formula & symmetry & case & functional & remark & formation energy [eV] \\
\hline
Nb2LiNaO6 & R3 & neutral Nb-on-Na antisite, pure-element reservoirs, 40-atom supercell & SevenNet-l3i5 (machine-learned potential) & - & 1.80 \\
Sn2GeSiO8 & Cmm2 & neutral O interstitial, 48-atom cell, from the pure elements & PBEsol & - & 2.50 \\
Zr3GeO8 & Cmmm & neutral Zr vacancy (site 1 of 2), pure-element reservoirs, 24-atom supercell & PBEsol & - & 15.99 \\
monoclinic HfO2 & P21/c & neutral Cu interstitial, 24-atom cell, O-rich & AM05 & doubtful: it includes the strain energy of another functional's geometry & 4.62 \\
In2GaAlN4 & I-42m & neutral Ga-on-Al antisite, 32-atom cell, from the pure elements & PBE & - & 1.79 \\
ZnMg2O3 & P2_1/m & neutral O vacancy (next to 4 Mg and 2 Zn), pure-element reservoirs, 24-atom supercell & PBE+D3(BJ) & doubtful: it includes the strain energy of another functional's geometry & 5.63 \\
NbTiS4 & P-6m2 & neutral S vacancy (next to 3 Ti), 24-atom cell, from the pure elements & PBE+D3(BJ) & - & 1.55 \\
SnGa2Ag9 & P-3 & neutral Sn interstitial, pure-element reservoirs, 36-atom supercell & MACE-MPA-0 (machine-learned potential) & doubtful: the cell, or its vacuum, may be too small for this result & 1.50 \\
ordered MoSe0.5Te1.5 & P3m1 & neutral Se-on-Mo antisite (next to 3 Se and 3 Te), pure-element reservoirs, 24-atom supercell & LDA & doubtful: it includes the strain energy of another functional's geometry & 3.91 \\
ZrHfSi2O8 & I-4m2 & neutral O vacancy (site 2 of 2), pure-element reservoirs, 36-atom supercell & PBEsol & doubtful: it includes the strain energy of another functional's geometry & 5.74 \\
zuktamrurite (FeP2) & - & neutral P vacancy, 24-atom supercell, P-rich conditions & PET-OMat-S (machine-learned potential) & - & 3.30 \\
Ag3Zn & P6_3/mmc & neutral C interstitial, 24-atom supercell, Zn-rich conditions & LDA & doubtful & 3.49 \\
MnNaO2 & P-1 & neutral Mn vacancy, pure-element reservoirs, 24-atom supercell & PBE & doubtful: it includes the strain energy of another functional's geometry & 3.74 \\
NbMo3S8 & Pmm2 & neutral Nb-on-Mo antisite (site 3 of 3), 24-atom cell, from the pure elements & PBE & doubtful: it includes the strain energy of another functional's geometry & -0.42 \\
ordered GaTe0.25Se0.75 & P3m1 & neutral Se vacancy (site 3 of 3), pure-element reservoirs, 32-atom supercell & LDA & doubtful: it includes the strain energy of another functional's geometry & 3.18 \\
2H-MoTe2 & P6_3/mmc & neutral Te vacancy, 24-atom supercell, Mo-rich conditions & rev-vdW-DF2 & - & 2.49 \\
rock-salt PbS & - & neutral S vacancy, 54-atom supercell, S-rich conditions & LDA & - & 2.33 \\
L21-AlNi2Ti & - & neutral Ni vacancy, pure-element reservoirs, 32-atom supercell & MACE-MPA-0 (machine-learned potential) & - & 1.24 \\
ordered Hf0.25Zr0.75O2 & Amm2 & neutral O vacancy (site 1 of 6), pure-element reservoirs, 24-atom supercell & SevenNet-0 (machine-learned potential) & - & 6.27 \\
willemite-II Si3N4 & I-43d & neutral Si vacancy, 28-atom supercell, N-rich conditions & r2SCAN & - & 7.68 \\
TiSiC2 & P3m1 & neutral Si-on-Ti antisite (site 2 of 2), pure-element reservoirs, 32-atom supercell & r2SCAN & - & 0.49 \\
LiCH3S3 & Pna21 & neutral H vacancy (site 3 of 3), 64-atom cell, from the pure elements & PBE+D3(BJ) & - & 1.71 \\
PdSeO3 & - & neutral O vacancy (3-fold site) in a sheet, 20-atom cell, from the pure elements & PBE & - & 2.04 \\
Sn3N4 & P31c & neutral N vacancy (site 2 of 4), 28-atom supercell, N-rich conditions & PBEsol & - & 1.21 \\
ordered Sn0.125Si0.875 & R3m & neutral Sn interstitial, 32-atom supercell, Sn-rich conditions & LDA & doubtful: it includes the strain energy of another functional's geometry & 2.82 \\
Cd4SSe2Te & P3m1 & neutral Se vacancy (site 2 of 2), pure-element reservoirs, 32-atom supercell & PBE & doubtful & 2.67 \\
Sr4Au4AsPBi2 & Imm2 & neutral P-on-Au antisite (next to 2 As and 1 P), 24-atom cell, from the pure elements & SevenNet-0 (machine-learned potential) & - & 0.71 \\
ordered In0.75Al0.25As & R3m & neutral As interstitial, pure-element reservoirs, 32-atom supercell & MACE-MPA-0 (machine-learned potential) & - & 1.81 \\
AlTi4C2As & P-6m2 & neutral Al vacancy, pure-element reservoirs, 32-atom supercell & optB88-vdW & doubtful: it includes the strain energy of another functional's geometry & 2.77 \\
D019 SnMg3 & - & neutral Sn-on-Mg antisite, 24-atom supercell, Sn-rich conditions & r2SCAN & - & 0.09 \\
MoTaSe4 & P-6m2 & neutral Se-on-Mo antisite, pure-element reservoirs, 24-atom supercell & PET-OMAD-S (machine-learned potential) & doubtful: it includes the strain energy of another functional's geometry & 4.25 \\
Pt2Y2SiTe & R3m & neutral Y vacancy (10-fold site), pure-element reservoirs, 24-atom supercell & PBE & doubtful: it includes the strain energy of another functional's geometry & 2.83 \\